Simulation summary

Compound & Case & Functional & Remark & Mean bond length ⟨r⟩ of the stretching bonds [angstrom] \\
\hline
α-cristobalite SiO$_2$(101) slab bearing 4.9 single silanols (≡Si-OH) per square nanometer of surface & band of the symmetric C-H stretch of CH3 bonded to In (2 modes per cell) at the reacting site after the step Hf-O-H* + InMe3 → Hf-O-InMe2* + CH4 (earlier: HfCl4 binds at O-H and loses Cl as HCl, then H2O replaces the grafted group's Cl with OH, releasing HCl (three times)), computational cell 1.6 nm² in area & GGA-PBEsol & the product may have lower forms & 1.101 \\